Simulation summary

GGA-PBEsol predicts that In2YNaI6 [#146] has a hole mass (harmonic mean over directions) of 1.383 m_e, a shear modulus (Hill average) of 3.56 GPa, a Young's modulus (Hill average) of 9.86 GPa, an elastic constant C11 of 21.55 GPa and an elastic constant C12 of 16.48 GPa.
HSE predicts that ordered Ga0.25Al0.75P0.75Sb0.25 [#160] has a calculated smallest direct gap of 1.212 eV, a hole mass (harmonic mean over directions) of 0.269 m_e, a shear modulus (Hill average) of 46.09 GPa, a Young's modulus (Hill average) of 115.7 GPa, an elastic constant C11 of 147.2 GPa and an elastic constant C12 of 47.75 GPa.